Calculated properties

With MACE-MPA-0 (machine-learned potential), we obtain for Ag2ZnSiS2TeSe (space group Cm, monoclinic) a ΔEf of -0.35 eV/atom.

With PET-MAD-S 1.6 (machine-learned potential), we obtain for VTaP2 (space group Imm2, orthorhombic) a ΔEf of -0.94 eV/atom.

Calculations on AgCuHgSiSe4 (space group I-4, tetragonal) with hybrid DFT (HSE06) (remark: doubtful: it includes the strain energy of another functional's geometry) yield a ΔEf of -0.39 eV/atom.

Calculations on Y4MoAl3 (space group I4/mmm) with SCAN (remark: doubtful: it includes the strain energy of another functional's geometry) yield a ΔEf of -0.26 eV/atom.

Calculations on SrMg2Zn2 (space group I4/mmm) with DFT (LDA) (remark: doubtful: it includes the strain energy of another functional's geometry) yield a ΔEf of -0.15 eV/atom.

Calculations on LiBeAs (space group P6_3/mmc, hexagonal) with WC yield a ΔEf of -0.01 eV/atom.

With vdW-DF, we obtain for Mg2SiTe2Se2 (space group Fmm2, orthorhombic) a ΔEf of -0.75 eV/atom.

Calculations on Ga2AlB2P5 (space group Cm) with DFT (PBEsol) yield a ΔEf of -0.28 eV/atom.

With DFT (r2SCAN), we obtain for Fr2KScI6 (space group Fm-3m, cubic) a ΔEf of -1.78 eV/atom.

With optB88-vdW, we obtain for CoNiCu (space group P3m1, trigonal) a ΔEf of 0.06 eV/atom.

With DFT (PBEsol), we obtain for LiIn2AlCl6 (space group Fm-3m, cubic) a ΔEf of -1.32 eV/atom.

Calculations on MgSiO3 (magnesium metasilicate) (space group P2_1/m, monoclinic) with DFT (PBEsol) (remark: doubtful: it includes the strain energy of another functional's geometry) yield a ΔEf of -2.72 eV/atom. Experiment gives MgSiO3 (orthoenstatite, Pbca) a formation enthalpy of -1546 kJ/mol (298 K).

With DFT (LDA), we obtain for HfTi3N4Br4 (space group Pm, monoclinic) (remark: doubtful: it includes the strain energy of another functional's geometry) a ΔEf of -2.02 eV/atom.

Calculations on Pt5Pd (space group P4/mmm, tetragonal) with LAK yield a ΔEf of -0.02 eV/atom.

With PET-OMat-S (machine-learned potential), we obtain for Ge2BiGaTe5 (space group Cm, monoclinic) a ΔEf of -0.11 eV/atom.

With PET-OMAD-S (machine-learned potential), we obtain for CaCdC4N4S4 (space group C2, monoclinic) a ΔEf of -0.14 eV/atom.

With DFT (PBEsol), we obtain for InTa3B8 (space group P6/mmm, hexagonal) a ΔEf of -0.45 eV/atom.

Calculations on Zr3S2Se2Te2 (space group C2/m, monoclinic) with rev-vdW-DF2 yield a ΔEf of -1.31 eV/atom.

With hybrid DFT (HSE06), we obtain for GaSnO3 (space group P-31m, trigonal) (remark: doubtful: it includes the strain energy of another functional's geometry) a ΔEf of -1.61 eV/atom.

Calculations on KCd2InTe3Se (space group Cm, monoclinic) with DFT (PBEsol) yield a ΔEf of -0.49 eV/atom.

With OFR2, we obtain for Nb4TaTi3Si4 (space group C2/m, monoclinic) (remark: doubtful: it includes the strain energy of another functional's geometry) a ΔEf of -0.58 eV/atom.

With N12, we obtain for SrCdZn2Sn (space group Imm2, orthorhombic) a ΔEf of -0.21 eV/atom.

Calculations on IrCu (space group Pm-3m, cubic) with DFT (LDA) yield a ΔEf of 0.31 eV/atom.

With DFT (LDA), we obtain for Hf4InGaO2 (space group P-6m2) a ΔEf of -1.54 eV/atom.

With hybrid DFT (HSE06), we obtain for ZrPd3Au2 (space group Cmmm) a ΔEf of -0.67 eV/atom.

Calculations on CdMgZn2Te4 (space group I-4, tetragonal) with DFT (PBEsol) yield a ΔEf of -0.49 eV/atom.

Calculations on Al4PSb3 (space group R3m) with DFT (r2SCAN) yield a ΔEf of -0.32 eV/atom.

Calculations on Ga2AlSbAs2 (space group Cm) with hybrid DFT (HSE06) (remark: doubtful: it includes the strain energy of another functional's geometry) yield a ΔEf of -0.42 eV/atom.

Calculations on Au3Ag2Sn (space group R32, rhombohedral) with optB86b-vdW yield a ΔEf of -0.07 eV/atom.

With PET-OMat-S (machine-learned potential), we obtain for LiRhSe2 (space group P-3m1, trigonal) a ΔEf of -0.74 eV/atom.

Calculations on TlHGeF6 (space group P1, triclinic) with DFT (LDA) (remark: doubtful: it includes the strain energy of another functional's geometry) yield a ΔEf of -2.29 eV/atom.

With DFT (r2SCAN), we obtain for ScSi2 (scandium disilicide) (space group Cmcm, orthorhombic) a ΔEf of -0.52 eV/atom.